Calculated properties

LiNaGe$_{4}$N$_{6}$ (Cm) by PBEsol0 (remark: doubtful: it includes the strain energy of another functional's geometry) → energy of mixing from LiGe2N3 and NaGe2N3 in the Cmc21 structure 11.12 meV/atom